When a Nb_Ta center in ScGe₂TaO₈ (space group I4̄, no. 82) (1 out of 4) is calculated with PBEsol0, the calculated widest gap near the Fermi level is 5.460 eV and the calculated gap between filled and empty levels is 5.460 eV.

When a neutral Cl_S center in a sheet of AlSCl (calculated in a cell of 36 atoms) is calculated with HSEsol (remark: doubtful), the electron affinity is 4.26 eV.